Computed values

When one impact of a neutral 25 eV H atom on Si(100)-(2×1), with one Cl on each dimer atom (incident along the normal, on a line that passes 1.91 Å from Si 1.2 Å below the top and 0.14 Å from Si 2.5 Å below the top, slab at 0 K, at the moment of the greatest force on the projectile) is calculated with r²SCAN molecular dynamics (remark: the pseudopotentials make the closest collision's repulsion too low; one trajectory, not a mean), the force acting on the projectile is 103.3 eV/Å, the distance between the projectile and the nearest Si atom is 0.69 Å, the projectile depth below the topmost host atom (negative if above) is 1.80 Å and the kinetic energy carried by the projectile is 1.11 eV.
When one impact of a neutral 5 eV H atom on fluorinated m-HfO2(-111) slab with F coverage of 18.3 nm⁻² (incident along the normal, aimed at a point 0.1 Å from the highest Hf atom, on a line that passes 0.54 Å from F 1.8 Å above the top and 0.10 Å from Hf at the top, slab at 0 K, at the moment of the greatest force on the projectile) is calculated with r²SCAN molecular dynamics (remark: one trajectory, not a mean), the force acting on the projectile is 17.3 eV/Å, the distance between the projectile and the nearest F atom is 0.77 Å and the projectile depth below the topmost host atom (negative if above) is -2.22 Å.
When one impact of a neutral 15 eV He atom on clean (100) surface of tungsten (incident along the normal, on a line that passes 1.08 Å from W at the top and 1.44 Å from W 1.5 Å below the top, slab at 0 K, at the moment of the greatest force on the projectile) is calculated with r²SCAN molecular dynamics (remark: one trajectory, not a mean), the force acting on the projectile is 35.1 eV/Å, the distance between the projectile and the nearest W atom is 1.20 Å, the projectile depth below the topmost host atom (negative if above) is -0.15 Å and the kinetic energy carried by the projectile is 1.78 eV.
We ran r²SCAN molecular dynamics on one impact of a neutral 48 eV Ar atom on (0001) face of graphite (incident along the normal, on a line that passes 0.70 Å from C at the top and 0.72 Å from C at the top, slab at 0 K, at the moment of the greatest force on the projectile) (remark: one trajectory, not a mean) and found that its force acting on the projectile is 36.3 eV/Å, its distance between the projectile and the nearest C atom is 1.46 Å, its projectile depth below the topmost host atom (negative if above) is -1.00 Å and its kinetic energy carried by the projectile is 21.27 eV.